First-principles data

triclinic SbAs₃O₄F₄ [P1] was studied in rVV10, where its formation energy equals -1.75 eV/atom. trigonal Ni₂Zn₂Ge [P3̄m1] was studied in HSE06 hybrid DFT (remark: doubtful: it includes the strain energy of another functional's geometry), where its formation energy equals -0.24 eV/atom. Within DFT (PBEsol), SrCaCuGa [R3m] is found to have a formation energy of -0.25 eV/atom. Within PBEsol+D3(BJ), cubic Mg₆SnO₈ [Fm3̄m] is found to have a formation energy of -2.66 eV/atom. Within HSE06 hybrid DFT, monoclinic SrCaPb₂TeSe₃ [Pm] is found to have a formation energy of -1.32 eV/atom. monoclinic Ag₆CuNiIn₄ [Cm] was studied in HSE06 hybrid DFT, where its formation energy equals -0.04 eV/atom. cubic La₄C₃ [I4̄3d] was studied in DFT (PBEsol), where its formation energy equals 0.05 eV/atom. tetragonal NiAl₄Ga [P4/mmm] was studied in PET-OMat-S (machine-learned potential), where its formation energy equals -0.25 eV/atom. monoclinic Ga₂In₂N₃As [Cm] was studied in r2SCAN meta-GGA, where its formation energy equals -0.02 eV/atom. Within r2SCAN meta-GGA, tetragonal CuAu₂Zn [P4/mmm] is found to have a formation energy of -0.15 eV/atom. Within DFT (PBEsol), orthorhombic GaBNP [Pmc2₁] is found to have a formation energy of -0.36 eV/atom. Within PBEsol+D3(BJ), monoclinic Ag₃SbS₂Se₂ [C2] (remark: doubtful: it includes the strain energy of another functional's geometry) is found to have a formation energy of -0.02 eV/atom. fluorite-type SnO₂ [Fm3̄m] was studied in DFT (PBEsol), where its formation energy equals -1.53 eV/atom. In the lab, SnO2 (rutile, P42/mnm) shows a formation enthalpy of -138.8 kcal/mol. Within BEEF-vdW, rhombohedral PbMoF₆ [R3̄] (remark: doubtful: it includes the strain energy of another functional's geometry) is found to have a formation energy of -2.53 eV/atom. Within AM05, Cs2NaInI4 [P2/m] is found to have a formation energy of -1.22 eV/atom. Within r2SCAN meta-GGA, tetragonal CoNiAg [I4mm] is found to have a formation energy of 0.25 eV/atom.